DFT results

Ta-Ni-Ir compound Ta4Ni5Ir3 (C2/m, #12) by r²SCAN+rVV10 -> average DOS within approximately ±0.4 eV of the Fermi level 0.783 states/eV per atom, ΔE_mix vs. Cmmm TaIr2 and Cmmm TaNi2 9.381 meV per atom